Y$_{2}$TaNbO$_{8}$ in C2, neutral interstitial O (O$_\text{i}$), 24-atom cell, chemical potentials of the pure elements / DFT (r2SCAN) (remark: doubtful: it includes the strain energy of another functional's geometry) / energy of formation 1.66 eV
CsHgF$_{3}$ in P4/mmm, neutral interstitial H (H$_\text{i}$), +2% biaxial (001) strain, 30-atom supercell, elemental reference states / DFT (r2SCAN) / energy of formation 2.53 eV